| compound | symmetry | system | method | remark | result |
|---|---|---|---|---|---|
| Bi2InCu2Se2O4 | I4/mmm | - | HSEsol | - | DOS near EF (about ±0.4 eV) 0.183 states/eV per atom |
| ScRuSi | P-62m | Sn substituting for Si (9-fold site), 1 in 9 | r2SCAN+SOC | - | DOS near EF (about ±0.4 eV) 0.285 states/eV per atom |
| Fe9O10 | P-1 | - | SCAN+rVV10 | not the ground state | DOS near EF (about ±0.4 eV) 0.321 states/eV per atom; spin polarization near the Fermi level -99.93 %; maximum site-projected spin moment 3.850 μ_B |
| VZr2S4Te2 | Cm | neutral vanadium-on-zirconium antisite (4-fold site), 27-atom supercell | rVV10 | - | DOS near EF (about ±0.4 eV) 0.486 states/eV per atom; spin polarization near the Fermi level 54.29 %; total magnetic moment per cell 4.874 μ_B; maximum site-projected spin moment 1.261 μ_B |
| V2Mo2S7Se | P1 | substitutional phosphorus impurity at the sulfur site (site 1 of 7), substituted fraction x = 1/14 | rVV10 | - | DOS near EF (about ±0.4 eV) 0.499 states/eV per atom |
| Au2Nb3 | I4/mmm | substitutional gallium impurity at the gold site, substituted fraction x = 1/10 | r²SCAN | - | DOS near EF (about ±0.4 eV) 0.575 states/eV per atom |
| TiHf3N4 | Cmmm | neutral nitrogen-site vacancy (next to 5 Hf and 1 Ti), 32-atom supercell | r²SCAN | - | DOS near EF (about ±0.4 eV) 0.360 states/eV per atom |
| Rh5Ir3 | Pmm2 | neutral iridium-site vacancy (site 1 of 2), 32-atom supercell | PBEsol | - | DOS near EF (about ±0.4 eV) 1.191 states/eV per atom |
| GaIn4Mg4 | Cm | - | r²SCAN | - | DOS near EF (about ±0.4 eV) 0.384 states/eV per atom |
| RuZr5Sb3 | P63/mcm | - | HSE06 | - | DOS near EF (about ±0.4 eV) 0.622 states/eV per atom |
| WReSSe3 | Pmn21 | - | LDA | - | DOS near EF (about ±0.4 eV) 0.458 states/eV per atom |
| Ti2S3Te | Pm | - | HSE06+D3(BJ) | - | DOS near EF (about ±0.4 eV) 0.211 states/eV per atom |